Calculated properties

formula  case  functional  remark  result
Sc at the Al/TiN coincidence phase boundary with (111) planes facing each other and Ti-terminated TiN  solute on the most open Al site, one per 0.90 nm², 13:12 cell match, 16.1° rotation, TiN strain -1.7% and -1.7%  DFT (r2SCAN)  not checked against measurements; an idealized interface, with no sites tried inside the TiN  solute binding energy relative to a substitutional site in bulk Al, negative if bound 0.56 eV
surface reaction CHNH_ads → CNH_ads + H_ads on single-crystal Ru(101̄1)  -  harmonic transition-state theory on optB88-vdW//rev-vdW-DF2  the same calculation in rev-vdW-DF2 missed its lab check on barriers  log10(kf/s⁻¹) at 200 °C 6.0; log10(kf/s⁻¹) at 300 °C 7.3; log10(kf/s⁻¹) at 400 °C 8.2; log10 of the reverse rate constant in s⁻¹ at 300 °C, per site at unit coverages 6.1
Ti on Mo's site beside O on S's site in free-standing monolayer 2H-MoS2  -  r2SCAN+rVV10  a lower bound, as the guest's own compounds aren't counted; not checked against measurements  neutral defect formation energy under Mo-rich conditions, with Ti referenced to hcp Ti and O to O₂ gas -3.40 eV; neutral defect formation energy under S-rich conditions, with Ti referenced to hcp Ti and O to O₂ gas -4.79 eV
HBr-mediated In–Sb bond scission in the InSb model cluster In(OH)₂(H₂O)-SbH₂ in water  with 3 extra waters treated explicitly, 1 mol L⁻¹ preassembled etchant, direct pathway involving no adduct  LC-ωPBE-D3(BJ)/SMD//B3LYP-D4  this method missed its lab check; includes the metal's uptake of water; the metal may hold too few waters  Gibbs free energy of the reactant complex relative to the separated reactants at 25 °C -48.8 kJ/mol; Gibbs free energy of the first transition state (H transfer) relative to the separated reactants at 25 °C 59.0 kJ/mol; G_rel of the intermediate (bond retained, no new ligand but H₂O on the metal, T = 25 °C, isolated reactants as zero) 19.3 kJ/mol; Gibbs energy of the second transition state relative to the separated reactants (In-Br forms and In-Sb breaks, 25 °C) 40.7 kJ/mol; ΔGPC relative to isolated reactants (T = 25 °C) -7.7 kJ/mol
In₂O₃ in the amorphous state  reaction In-O + H2O → In-OH + H-O of one molecule with one In-O bond, at one 2.23 Å bond picked as typical, with the attacked In bonded to 6 O, and the leaving O to 4 In at angles of 101°, 103° and 114° to the bond, in the product  r2SCAN+rVV10  a learned potential made the glass; other bonds change too  Bader charge on the attacked In atom 1.93 e; QTAIM charge of the leaving O atom -1.28 e; AIM charge on the oxygen atom from the reactant molecule -1.32 e; QTAIM charge of the transferred H atom 0.63 e
Si  Cl interstitial defect (Clᵢ), in the most stable geometry along its diffusion pathway  DFT (r2SCAN)  this method missed its lab check  lowest diagonal component of the elastic dipole tensor in its principal axes, for charge state +1 and a Fermi level at the valence band edge (positive if it swells the crystal) 5.0 eV; intermediate principal value of the force dipole tensor (elastic dipole, positive for dilation of the crystal) in the +1 charge state, EF at the valence band top 6.4 eV; elastic dipole tensor, max. principal value (q = +1, EF at VBM, > 0 for expansion) 26.9 eV
amorphous oxide with a metal composition of In:Ga:Zn = 4:2:3  In atom (bonded to 5 O; 3.72 Å from the defect) at an O vacancy holding one H (charge -1; as H on metal; the missing O was bonded to 3 In; nearest metals In at 1.4 Å, In at 2.1 Å, In at 2.3 Å, Zn at 2.9 Å and Zn at 3.3 Å)  DFT (r2SCAN)  not checked against measurements; a learned potential made the glass; it may ionize in a larger cell; metals trap two of the electrons, and in HSE06 such forms are almost never as stable as charge +1; without the cell's charged background, about 0.2 eV higher per unit of positive charge; with the core hole its sign may differ  In 1s XPS binding energy shift (initial-state approximation) referenced to the mean of all In sites in the defect-free film 0.06 eV; initial-state In 1s core-level binding energy shift relative to the same atom in the defect-free structure 0.07 eV
single As atom adsorbed on clean InAs(110)  -  HSE06+D3(BJ)//r2SCAN+rVV10  not checked against measurements  Ead, free-atom reference (negative for exothermic adsorption) -1.969 eV
hexagonal BN  Mn interstitial defect (Mnᵢ)  hybrid DFT (HSE06)  -  nearest-neighbor Mn-N distance (charge state +2) 2.30 Å; nearest-neighbor Mn-B distance (charge state +1) 2.31 Å; nearest-neighbor Mn-B distance (charge state 0) 2.26 Å; nearest-neighbor Mn-N distance (charge state -1) 1.97 Å
gaseous Cr(CO)4  name: tetracarbonylchromium  binary-encounter-Bethe (BEB) theory on Hartree-Fock orbitals with an ωB97M-V threshold  not checked against measurements; Hartree-Fock's electronic state may differ from DFT's  maximum of the total ionization cross section σ_ion(E) for electron collisions 14.0 Å²; electron energy at the ionization cross section maximum 98 eV
amorphous oxide with a metal composition of In:Ga:Zn = 1:3:2  36 Ga atoms, non-defective cell, melt-quench realization 1  r2SCAN with semicore states  such values missed their lab check; a learned potential made the glass  site-averaged absolute value of C_Q for ⁷¹Ga (all Ga sites) 18.4 MHz; average magnitude of C_Q(⁷¹Ga) for the 28 Ga atoms bonded to 4 O 18.8 MHz; average magnitude of C_Q(⁷¹Ga) for the 7 Ga atoms bonded to 5 O 16.4 MHz
(0001)-oriented LaF₃ surface  ligand transfer F* + BCl3 → Cl* + BFCl2, which hands Cl to a top La atom (originally bonded to 9 F), A = 1.33 nm² per surface cell  r2SCAN+rVV10  not checked against measurements  binding energy of the reactant on the surface before reaction (negative if bound) -1.32 eV; reaction energy from the separated reactants to the separated products -0.76 eV; reaction energy from the separated reactants to the adsorbed products, before desorption -1.24 eV; E_des of the gaseous product 0.48 eV